Calculated properties

[r2SCAN+U] inverse trirutile Mn₂TeO₆ [P4₂/mnm, tetragonal]: size of the spin moment per manganese atom with spin-orbit interaction included = 3.42 Bohr magnetons
[r2SCAN] monoclinic UCsBS₄ [P2₁/m, monoclinic]: size of the spin moment per uranium atom with spin-orbit interaction included = 1.82 Bohr magnetons, total spin moment M_spin with spin–orbit coupling (SOC) = 1.91 μB per formula unit
[r2SCAN] tetragonal BiAg₄F₁₀ [I4/m, tetragonal]: size of the spin moment per silver atom with spin-orbit interaction included = 0.45 Bohr magnetons, total spin moment M_spin with spin–orbit coupling (SOC) = 2.92 μB per formula unit
[r2SCAN] orthorhombic PtCoB [Fdd2, orthorhombic]: size of the spin moment per cobalt atom with spin-orbit interaction included = 0.86 Bohr magnetons, total spin moment M_spin with spin–orbit coupling (SOC) = 0.74 μB per formula unit
[r2SCAN] tetragonal ZnRu₂U [P4/mmm, tetragonal]: size of the spin moment per uranium atom with spin-orbit interaction included = 0.00 Bohr magnetons, size of the spin moment per ruthenium atom with spin-orbit interaction included = 0.00 Bohr magnetons, total spin moment M_spin with spin–orbit coupling (SOC) = 0.00 μB per formula unit
[r2SCAN+rVV10] K2TcI2Cl4 [C2/m]: size of the spin moment per technetium atom with spin-orbit interaction included = 2.07 Bohr magnetons
[r2SCAN+rVV10] BaCuCrTe3 [Cmcm]: size of the spin moment per chromium atom with spin-orbit interaction included = 3.39 Bohr magnetons, total spin moment M_spin with spin–orbit coupling (SOC) = 3.10 μB per formula unit
[r2SCAN] MnAu3Zn2 [P4/mmm]: size of the spin moment per manganese atom with spin-orbit interaction included = 4.17 Bohr magnetons, total spin moment M_spin with spin–orbit coupling (SOC) = 4.24 μB per formula unit
[r2SCAN] W2CrRh9 [P4/mmm]: size of the spin moment per chromium atom with spin-orbit interaction included = 3.00 Bohr magnetons, total spin moment M_spin with spin–orbit coupling (SOC) = 2.49 μB per formula unit
[r2SCAN+rVV10] tetragonal BiAgLa₂ [P4/mmm, tetragonal]: size of the spin moment per lanthanum atom with spin-orbit interaction included = 0.25 Bohr magnetons, total spin moment M_spin with spin–orbit coupling (SOC) = 0.96 μB per formula unit
[r2SCAN] RuRhPt6 [C2/m]: size of the spin moment per ruthenium atom with spin-orbit interaction included = 0.90 Bohr magnetons, size of the spin moment per rhodium atom with spin-orbit interaction included = 0.51 Bohr magnetons, total spin moment M_spin with spin–orbit coupling (SOC) = 2.29 μB per formula unit
[r2SCAN] orthorhombic SnFeMg₁₄ [Amm2, orthorhombic]: size of the spin moment per iron atom with spin-orbit interaction included = 3.08 Bohr magnetons